First-principles data

ωB97M-V/SMD//B3LYP-D4 gives the attack of aqueous F⁻, accompanied by NH4⁺, on SiO2 (modeled by the Si(OSiH3)(OH)F-OSiH3 cluster) with rupture of the Si–O bond (3 more waters included explicitly, 1 mol dm⁻³ etchant with its components already associated, proceeds associatively) (remark: this method missed its lab check) a relative electronic energy of the product complex (separated reactants set to zero) of -69.2 kJ mol⁻¹.
TASK predicts that an O-vacancy defect close to the HfO2-on-InP(001) interface (InP termination: In) (3.3 Å into the amorphous HfO2 from interface 1, the upper cation-terminated (001) face of InP against HfO2, at a site bonded to 4 Hf) (remark: one site in one model; shallow levels aren't counted; a lower structure may be missing) has a charge state stable throughout the band gap of InP of 2 e.
rev-vdW-DF2//r²SCAN+rVV10 predicts that the ligand transfer F* + AlCl(CH3)2 → CH3* + AlFCl(CH3), which hands CH3 to a top Mg atom (originally bonded to 5 F) on MgF2(110) surface (1.58 nm² surface cell) (remark: r2SCAN+rVV10 missed its lab check on barriers; a higher saddle may lie on the way; a lower path may exist; the barrier may be largely the molecule's release from another site; the saddle may be that of another motion) has an Ea from the adsorbed state of 1.63 eV, a transition-state energy vs. reactants at infinite separation of -0.06 eV and an energy barrier of the back reaction from the adsorbed products of 0.36 eV.
DFT-HSE06 gives a Fe(Bi) center in paraguanajuatite (bismuth(III) selenide) (remark: this method missed its lab check on levels) a zero-phonon line (ZPL) for electron capture at q = 0 of 0.60 eV, a reorganisation energy λ for electron capture by a centre of charge 0 of 0.26 eV, an average vibrational quantum for electron capture by a centre of charge 0 of 18 meV, a S (Huang–Rhys, lower bound) for e⁻ capture at q = 0 of 14.3, a configuration-coordinate crossing-point barrier for electron capture by the 0 charge state of 0.12 eV and a peak emission energy Eem for electron capture at charge 0 (if radiative) of 0.35 eV.
PBE0-D3(BJ)//ωB97X-D3(BJ) gives the reactant adduct in the vapor-phase ligand-exchange step MoI4 + BCl3 → MoClI3 + BCl2I (multiplicity = 3) (remark: not checked against measurements) an enthalpy minus the summed enthalpies of the isolated reactants, all at 298 K of -13.6 kJ mol⁻¹.
r²SCAN+rVV10 gives the reaction Ga(CH3)3(g) → Ga(CH3)2* + CH3* (dissociative adsorption; Ga(CH3)2 goes to the Bi atom and CH3 to the Ga atom) at two bonded surface atoms (bare Ga and bare Bi) on GaAs(110) surface without adsorbates (1.35 nm² surface cell) a ZPE correction to the activation barrier, relative to the adsorbed state of 0.00 eV, a ZPE contribution to the saddle-point energy relative to the separated reactants of 0.06 eV, a ZPE shift of the initial-state adsorption energy (before reaction) of 0.06 eV and a change in zero-point energy from the separated reactants to the product of 0.05 eV.
optB88-vdW//rev-vdW-DF2 gives the reaction Ni(CH2CHCH2)(Cp)* → Ni(CH2CHCH2)* + (Cp)* on Si-terminated NiSi2(111) precovered with 7.8 Cl per nm² (surface cell area 1.15 nm²) (remark: the same calculation in rev-vdW-DF2 missed its lab check on clean surfaces' barriers; the surface itself rearranges; the layer rearranges into a higher form than its reference, and a lower one may exist; DFT didn't follow the whole path) a forward activation barrier from the adsorbed reactant of 2.63 eV and an Ea,app (from the gas-phase reactant) of 1.79 eV.
r²SCAN on r²SCAN+rVV10 geometries gives a C atom (in C4H10N; bonded to 3 H and C; one of 2 alike) of the adsorbed product of the step SiH2(NEt2)2 → SiH2(NEt2)* + NEt2* on clean TiN(100) surface (at a coverage of 0.86/nm²) (remark: the program warned about the relaxation's electronic state; the product may have lower forms) a Bader atomic charge q(C) in the electronic ground state of 0.07 e and a spread of the C 1s initial-state shifts across like atoms (highest minus lowest) of 0.09 eV.
HISS + transition-state theory with r²SCAN prefactors predicts that interstitial hydrogen in amorphous tin zinc oxide (Sn:Zn = 1:2) (model 4 (154 atoms/cell)) (remark: a learned potential made the glass; the activation energy is too high, to judge by measurements on In-Ga-Zn oxides) has a log₁₀(D / cm² s⁻¹) in charge state +1 at 100 °C of -14.6, a log₁₀(D / cm² s⁻¹) in charge state +1 at 200 °C of -12.0, a log₁₀(D / cm² s⁻¹) in charge state +1 at 300 °C of -10.3 and a log₁₀(D / cm² s⁻¹) in charge state +1 at 400 °C of -9.2.
DFT-PBEsol gives anatase-phase TiO2 with 1 Gd substituted for Ti and 1 H inserted interstitially in a cell of 16 formula units (lowest-energy arrangement found, stress-free, space group Pm, axes of the ideal anatase cell with a ≤ b, single domain at 0 K, clamped strain) (remark: the same calculation in r2SCAN+rVV10 missed its lab check; a very soft mode makes the permittivity uncertain along one axis; functionals disagree on whether it's polar) an average total (electronic + ionic) dielectric constant of 49.7, a static k-value in the a direction of 63.4, a b-axis static dielectric constant of 55.8 and a c-axis static dielectric constant of 29.8.
LAK on r²SCAN geometries predicts that an O atom (neighbours Ga at 1.78 Å (which has 4 O), Ga at 1.79 Å (4 O); 3.26 Å from the defect) at an O vacancy (charge 0; the missing O was bonded to 1 In and 2 Ga; nearest metals Ga at 1.4 Å, In at 2.0 Å, Ga at 2.7 Å, Ga at 2.9 Å and Ga at 3.3 Å) in non-crystalline In-Ga oxide of metal composition In:Ga = 1:5 (remark: such values missed their lab check; a learned potential made the glass) has a ¹⁷O quadrupole coupling constant (C_Q) of 4.92 MHz and an asymmetry parameter of the nuclear quadrupole interaction of 0.69.
DFT-r2SCAN gives a Ga atom (bonded to 4 O at 1.83 to 1.86 Å) in non-crystalline Ga-Zn oxide of metal composition Ga:Zn = 5:1 (non-defective cell, melt-quench realization 3) (remark: such values missed their lab check; a learned potential made the glass) a ⁷¹Ga C_Q of 3.9 MHz and an asymmetry parameter of the nuclear quadrupole interaction of 0.33.
rev-vdW-DF2 predicts that the sublimation 1/2 Mo2Cl10(s) → MoCl5(g) (molecular crystal, space group P21/c, 4 formula units per primitive cell) (remark: this method missed its lab check on differences between like compounds; the crystal's electronic state is unsure; this functional's sublimation energies depend on the pseudopotentials) has an E_sub (no ZPE or thermal corrections) of 99.6 kJ mol⁻¹ and an enthalpy of sublimation at 298 K of 94.9 kJ mol⁻¹.
DFT-PBEsol gives the band of the antisymmetric C-H stretch of CH2 bonded to two C (mixed with the C-H stretch of CH bonded to two C and Ir; 3 modes per cell) at the reacting site after the step O-H* + Ir(EtCp)(cod) → O-Ir(cod)* + EtCpH (cod = 1,5-cyclooctadiene) on α-cristobalite SiO2(101) slab bearing 4.9 single silanols (≡Si-OH) per square nanometer of surface (cell area 1.6 nm²) (remark: such values missed their lab check in r2SCAN+rVV10; another conformer than in r2SCAN+rVV10; the product may have lower forms) an intensity-weighted band centre (harmonic) of 3011 cm-1.
ωB97M(2) with measured sublimation enthalpies and rev-vdW-DF2's formation energy of the solid gives the reaction MoH2Cp2(g) + 4 SiHCl3(g) → MoSi2(s) + 2 SiCl4(g) + 5 C2H2(g) + H2(g) + 4 HCl(g) (remark: the same calculation in ωB97M-V missed its lab check) a reaction enthalpy at 298 K of 11.11 eV.
optB88-vdW//rev-vdW-DF2 gives the reaction H2* + I* → HI* + H* on Al/Cu-terminated η2-CuAl(001) (axes b < c < a) (remark: not checked against measurements) a surface reaction energy ΔE, each adsorbate in its own cell of 1.38 eV.
HSE06 on r²SCAN+rVV10 geometries predicts that the polar Pca2₁ phase of HfO2 with 3.12 cat.% Y and 3.12 cat.% P (stress-free, single Hf30YPO64 special quasirandom structure, collective polarization reversal through the Pbcm intermediate with oxygen crossing the cation planes) (remark: not checked against measurements) has an energy barrier for polarization reversal of 202.7 meV per formula unit.
HSE06 (relaxed in HSE06) gives (O2)_i in a-GaZnO (Ga:Zn = 1:1) (adjacent to a void, where the 0 charge state is a spin-triplet O2 molecule with one O coordinated to Zn at 2.33 Å and the other to no cation) (remark: a learned potential made the glass; not checked against measurements, and a related check on crystals missed; one site in one model; includes a lasting rearrangement of the glass) an E_CBM - E(-2/0) of 1.11 eV and an E_CBM - E(-2/-1) of 0.83 eV.
r²SCAN+rVV10 predicts that the reaction CoCp(CO)2 → Co(C5H5)(CO)* + CO* (dissociative adsorption) on pristine Cu(110) surface (1.08 nm² surface cell) has a change in zero-point energy from the separated reactants to the product of -0.08 eV.
optB88-vdW//rev-vdW-DF2 gives adsorbed C2H5 on Ru(0001) bearing 1.3 preadsorbed 2,3-dimethylbutadiene (dmbd) molecules per nm² (1.59 nm² cell, dmbd: 2,3-dimethylbutadiene) (remark: the same calculation in rev-vdW-DF2 missed its lab check on clean surfaces; the clean surface's cell may differ in width) a ΔE_ads relative to the clean surface (positive = weaker adsorption) of 0.14 eV.
DFT-r2SCAN gives the Mn-Mn pair (Mn on Mo's site) in Mo (space group Im-3m) (108-site supercell, 4.48 Å apart, on lattice sites 4.46 Å apart, sharing 2 host neighbours, parallel moments) (remark: the functionals find different magnetic states; this functional magnetizes the host in some of these cells, perhaps spuriously) an atomic magnetic moment of manganese of 3.44 μB.
rev-vdW-DF2 gives HCHO adsorbed on the (111) surface of Rh precovered with 2.5 Me-amd per nm² (1.57 nm² cell, Me-amd: N,N'-dimethylacetamidinate) (remark: this method missed its lab check on clean surfaces; the clean surface's cell may differ in width) a ΔE_ads relative to the clean surface (positive = weaker adsorption) of -0.08 eV.
DFT-r2SCAN predicts that the (11-20) surface of Zn (space group P63/mmc) (15.7 Å slab, with a stepped cut in a cell of 4.52 × 9.84 Å, for the Zn atom 0.19 Å below the outermost atom) (remark: may depend on the slab's thickness) has a QTAIM atomic charge of 0.04 e and a nearest-neighbour Zn-Zn distance of 2.551 Å.
r²SCAN+rVV10 predicts that the band of the scissor of BH2 bonded to two Si (one mode per cell) at the reacting site after the step B2H6(g) → BH3* + BH3(g) (at the two atoms of one dimer (bare Si and bare Si)) on otherwise H-saturated 2×1 Si0.25Ge0.75(001) surface (cell area 2.5 nm²) (remark: not checked against measurements; the product may have lower forms) has an IR intensity per cell with the field normal to the surface of 13 km/mol.
rev-vdW-DF2 gives SiH2Cl2(a) → SiH2Cl(a) + Cl(a) on Si-terminated TaSi2(10-12) predosed to a coverage of 6.5 I atoms/nm² (surface cell area 1.53 nm²) (remark: not checked against measurements; the surface itself rearranges; an adsorbed state may be short-lived; it may split as it lands; the search may have missed a lower arrangement of the layer) a surface reaction energy ΔE, each adsorbate in its own cell of 1.26 eV.
DFT-r2SCAN predicts that a H(i) center in cuprite copper(I) oxide (total magnetization (μB): 0 for q = +1, 1 for q = 0, metastable minimum for q = 0) (remark: one vibration describes it poorly; from an extrapolated curve; such values missed their lab check) has a dimensionless Huang–Rhys coupling constant S for the defect relaxing in charge state 0 from its charge +1 geometry of 38.
DD-PBE0 on HSE06 geometries gives the V(O)-Y(La) complex in hexagonal lanthana (charge +1, spin 1/2, on the O site with 6 La at a mean 2.73 Å, about Cs symmetry, nucleus: La with 7 O at 2.35 to 2.75 Å, 3.82 Å from the atom with the most spin) (remark: the isotropic part lacks core polarization) a ¹³⁹La isotropic hyperfine coupling constant of 10.8 MHz and a ¹³⁹La dipolar hyperfine term A_dip (A∥ = A_iso + 2A_dip) of 0.16 MHz.
DFT-HSE06 gives a Co(Mo) center in molybdenite (molybdenum disulphide) (space group P6_3/mmc, No. 194) (remark: less sure for a partly filled d or f shell; this method missed its lab check) an E_CBM - E(-2/-1) of 0.36 eV.
DFT-r2SCAN gives interstitial Fe in wurtzite GaN (space group P63mc) (net spin 5 μB at charge +3 and 4 μB at charge +2) (remark: one charge would lose its carrier to a band; such barriers missed their lab check, and real ones can be far lower) a nonradiative electron capture barrier in the Marcus approximation, charge state +3 before capture of 1.80 eV, an Eb,p (classical, CC diagram, q = +2 before capture) of 0.19 eV and a Marcus-theory energy barrier to hole capture, initial charge +2 of 0.19 eV.
r²SCAN ΔSCF on r²SCAN+rVV10 geometries predicts that an N atom (in C11H25HfN3; bonded to H, 2 C and Hf) of reacted HfCp(NMe2)3 (turned into C11H25HfN3 (with H2 from the slab, on O)) on hydroxylated β-Ga2O3(010) at a terminal OH coverage of 5.8 nm⁻² and a bridging OH coverage of 5.8 nm⁻² (at a coverage of 0.73/nm²) (remark: not checked against measurements; other products may be lower) has a nitrogen 1s core-electron binding-energy shift relative to N bonded to 2 C and Hf in gaseous HfCp(NMe2)3, averaged over 3 such atoms of 2.77 eV, an initial-state part of the N 1s shift relative to N bonded to 2 C and Hf in gaseous HfCp(NMe2)3, a mean over 3 such atoms of 2.92 eV and a final-state effect in the N 1s core-level binding energy shift with respect to N coordinated to 2 C and Hf in gas-phase (C5H5)Hf(NMe2)3, averaged over 3 such atoms of -0.15 eV.
G₀W₀@r²SCAN + r²SCAN relaxation energies gives a Rh(Al) center in cubic ordered AlSb0.125As0.875 (space group F-43m, No. 216) (ordered alloy, 16e, local environment 3As+1Sb, average bond 2.49 Å) (remark: less sure for a partly filled d or f shell; not converged with the cell's size; not checked against measurements) an E(0/+1) - E_VBM of 0.70 eV and an acceptor ionization energy (-1/0) of 1.41 eV.
RPBE predicts that the V(Al)-O(i) complex in tetragonal titanium trialuminide (Al3Ti) (space group I4/mmm, No. 139) (vacancy on the 2b Al site, in a hole beside the vacant site, D022 structure) (remark: not checked against measurements) has a formation energy relative to the most stable O site in the extreme Al-rich limit, where a native defect has zero formation energy of 1.71 eV, a formation energy relative to the most stable O site in the extreme Ti-rich limit, where a native defect has zero formation energy of 0.56 eV and a formation energy relative to the most stable O site, at the midpoint of the chemical potential range of 0.86 eV.